With HSE06+D3, we obtain for C$_{10}$H$_6$Cl$_2$N$_2$S$_2$ in P$\bar{1}$ (under 1 GPa pressure) a longest N bond length in the first coordination shell of 1.374 angstrom and a volume change of -7.569 %.
Calculations on W$_2$NbCN$_2$ in Amm2 with r2SCAN meta-GGA yield a longest N bond length in the first coordination shell of 2.232 angstrom.
Calculations on Si$_2$H$_7$NS in Cc (under biaxial strain of +1.5% in the (001) plane) with r2SCAN+rVV10 yield a longest N bond length in the first coordination shell of 1.047 angstrom and a perpendicular strain ε$_⊥$ along the (001) normal of -0.405 %.
With r2SCAN meta-GGA, we obtain for VNbN$_2$ in Pmm2 ([010] axis strained uniaxially by +1%) a longest N bond length in the first coordination shell of 2.184 angstrom and a ⟨ε$_⊥$⟩ of -0.186 %.
With r2SCAN+D3(BJ), we obtain for C$_7$H$_3$ClN$_2$O$_2$ in P$\bar{1}$ a longest N bond length in the first coordination shell of 1.223 angstrom.
With HSE06+D3, we obtain for C10H4N2S2 in P-1 a longest N bond length in the first coordination shell of 1.158 angstrom.
With r2SCAN+D3(BJ), we obtain for C$_6$H$_{11}$NO$_5$ in P1 ([010] axis strained uniaxially by +0.5%) a longest N bond length in the first coordination shell of 1.052 angstrom and a ⟨ε$_⊥$⟩ of -0.148 %.
With HSE06 hybrid DFT, we obtain for Al$_2$InSc$_3$N$_6$ in Amm2 ([010] axis strained uniaxially by -1.2%) a longest N bond length in the first coordination shell of 2.364 angstrom and a ⟨ε$_⊥$⟩ of 0.322 %.